DFT results

reduced-density amorphous InGaZnO4 (ρ = 4.75 g cm⁻³), O atom (bonded to 1 Ga and 1 Zn; to 1 In, 1 Ga and 1 Zn without the defect; 1.48 Å from the defect) at interstitial H (charge +1; as a hydroxyl; nearest metals Zn at 2.5 Å, In at 2.6 Å, Ga at 2.6 Å, Zn at 2.6 Å and Zn at 2.8 Å) / LAK on r2SCAN geometries (remark: such values missed their lab check; a learned potential made the glass; includes a lasting rearrangement of the glass) / ¹⁷O quadrupolar coupling constant C_Q -4.15 MHz